DFT results

PBE0-1/3 run on GaAl2P2As (P3m1), at 0.5 GPa finished: calculated band gap Eg = 3.27 eV
GLLB-SC run on InAlN2 (#8) finished: calculated band gap Eg = 2.35 eV [experiment: Al0.5In0.5N (alloy, wurtzite, P63mc): optical gap 2.56 eV (film, sputtered on sapphire, degenerate n-type 10^20-10^21 cm-3, Burstein-Moss shifted)]
DFT-PBEsol run on Na2InGaSe4 (I-4), at 0.5 GPa finished: calculated band gap Eg = 1.55 eV
DFT-PBEsol run on La2Al3Ge (#25) finished: calculated band gap Eg = 0.00 eV
SCAN+rVV10 run on CsZnAlF6 (P312) finished: calculated band gap Eg = 6.12 eV
HSEsol run on WIr4Al5 (P4/mmm) finished: calculated band gap Eg = 0.00 eV
B1WC run on MnSiO3 (#51), on the lattice of CuSiO3 finished: calculated band gap Eg = 2.30 eV
DFT-HSE06 run on HgZnSeS (Cc), +2.4% uniaxial strain along [010] finished: calculated band gap Eg = 1.15 eV
PBE0 run on MgWS4 (#13), -3% biaxial strain in the (100) plane finished: calculated band gap Eg = 1.31 eV
DFT-HSE06 run on HfSeH2 (R3m), -0.75% biaxial strain in the (0001) plane finished: calculated band gap Eg = 1.09 eV
DFT-PBEsol run on Ta2W2Mo (#107), +3% uniaxial strain along [100] finished: calculated band gap Eg = 0.00 eV
TASK run on LaPtSbO6 (#149), -1.6% biaxial strain in the (0001) plane finished: calculated band gap Eg = 3.13 eV
DFT-HSE06 run on CsAg2I3 (Immm) finished: calculated band gap Eg = 2.79 eV
WC run on Li2TlAlSe4 (#82) finished: calculated band gap Eg = 1.49 eV
HSE03 run on SOCl2 (#11), at 4 GPa finished: calculated band gap Eg = 3.77 eV
DD-RSH-CAM run on KTlCu2Cl4 (#23) finished: calculated band gap Eg = 5.81 eV
HISS run on NaIn3P2Te2 (#115), -2% biaxial strain in the (001) plane finished: calculated band gap Eg = 1.47 eV
DD-r2SCANH run on Cd2HfSnO6 (#146) finished: calculated band gap Eg = 4.53 eV
SCAN+rVV10 run on Ca2Cu2AsSb (#38) finished: calculated band gap Eg = 0.00 eV
RS-DDH+SOC run on Ba2SrPbTe4 (#10) finished: calculated band gap Eg = 2.18 eV
PBEsol0 run on cubic InN, +2.4% uniaxial strain along [111] finished: calculated band gap Eg = 0.92 eV [experiment: unstrained InN (zincblende, F-43m): band gap 0.61 eV (direct)]
r2SCAN+D3(BJ)+SOC run on VSSe (#156) finished: calculated band gap Eg = 0.00 eV
HISS+SOC run on VW2B2 (#127) finished: calculated band gap Eg = 0.00 eV
LAK run on C16 Zr2Fe finished: calculated band gap Eg = 0.00 eV [experiment: band gap 0 eV (C16, a metal, no gap)]
DFT (LDA) run on MnHgCl2 (C2/m), +1.6% biaxial strain in the (010) plane finished: calculated band gap Eg = 0.49 eV
DFT (LDA) run on MgZnO2 (#59), -0.75% biaxial strain in the (100) plane finished: calculated band gap Eg = 2.79 eV [experiment: Mg0.5Zn0.5O (alloy): band gap 4.5 eV (film, metastable solid solution)]
LDA+SOC run on CdHfN2 (#156) finished: calculated band gap Eg = 1.07 eV
HISS run on BaSe2S (#113), -2% uniaxial strain along [100] finished: calculated band gap Eg = 2.28 eV
DFT-HSE06 run on SrCaCdS3 (#15), on the lattice of SrCaMgS3 finished: calculated band gap Eg = 3.44 eV
HSE06+D3 run on AsSeCl (#156) finished: calculated band gap Eg = 1.77 eV
AM05 run on BeMgCd2Te3Se (#8) finished: calculated band gap Eg = 1.35 eV
r2SCAN+rVV10 run on Rb2Mg2SbBi (P4mm) finished: calculated band gap Eg = 1.17 eV